PBEsol gives B2 BrCs a Poisson's ratio (Hill average) of 0.250, a longitudinal speed of sound in a polycrystal of 2.488 km/s, a transverse speed of sound in a polycrystal of 1.436 km/s and an elastic Debye temperature of 140.8 K. In experiments on BrCs (Pm-3m), the Poisson's ratio is 0.262 (CsCl type, single crystal, 298 K, Hill average of single-crystal constants, ultrasonic pulse), the longitudinal speed of sound is 2.478 km/s (CsCl type, single crystal, 298 K, Hill average of single-crystal constants, ultrasonic pulse), the transverse speed of sound is 1.393 km/s (CsCl structure, polycrystal, derived from elastic constants and density, VRH average) and the Debye temperature is 148 K. PBE gives Cl$_{6}$Rb$_{2}$W (space group Fm$\bar{3}$m) (lattice parameters set to Cs$_{2}$WCl$_{6}$ values) a Poisson's ratio (Hill average) of 0.255, a longitudinal speed of sound in a polycrystal of 1.731 km/s, a transverse speed of sound in a polycrystal of 0.992 km/s and an elastic Debye temperature of 102.8 K. PBE+D3(BJ) gives wurtzite OZn (remark: doubtful) a Poisson's ratio (Hill average) of 0.369 and a longitudinal speed of sound in a polycrystal of 5.825 km/s. As measured, it has a Poisson's ratio of 0.351 (ceramic, 298 K, 0.5% porosity) and a longitudinal speed of sound of 6.4 km/s (zincite). LDA predicts that zinc blende AlP (space group F$\bar{4}$3m) has a Poisson's ratio (Hill average) of 0.277, a Vickers hardness (empirical estimate) of 7.100 GPa, a longitudinal speed of sound in a polycrystal of 7.988 km/s, a transverse speed of sound in a polycrystal of 4.438 km/s and an elastic Debye temperature of 540.7 K. As measured, AlP (F-43m) has a microindentation hardness of 5.5 GPa and a Debye temperature of 687 K (300 K). PBE gives rutile HfO$_{2}$ (remark: doubtful) a Poisson's ratio (Hill average) of 0.289 and a longitudinal speed of sound in a polycrystal of 6.196 km/s. Experimentally, HfO2 (phase not stated) has a Poisson's ratio of 0.2. PBE gives CdPt3 (space group Pm-3m) (on the lattice of MnPt3) a Poisson's ratio (Hill average) of 0.376, a longitudinal speed of sound in a polycrystal of 4.603 km/s, a transverse speed of sound in a polycrystal of 2.050 km/s and an elastic Debye temperature of 278.5 K. PBEsol gives Fe$_{2}$NiPt (space group Pmmm) a Poisson's ratio (Hill average) of 0.305, a longitudinal speed of sound in a polycrystal of 5.329 km/s, a transverse speed of sound in a polycrystal of 2.821 km/s and an elastic Debye temperature of 408.2 K. PBEsol gives cubic GaP a Poisson's ratio (Hill average) of 0.241, a Vickers hardness (empirical estimate) of 8.011 GPa, a longitudinal speed of sound in a polycrystal of 6.105 km/s, a transverse speed of sound in a polycrystal of 3.568 km/s and an elastic Debye temperature of 433.6 K. As measured, it has a Poisson's ratio of 0.305 (298 K), a Knoop hardness of 9.45 GPa (25 g load, varies by ±1550 MPa with indenter orientation), a longitudinal speed of sound of 6.32 km/s (298 K), a transverse speed of sound of 3.75 km/s and a Debye temperature of 446 K (sphalerite).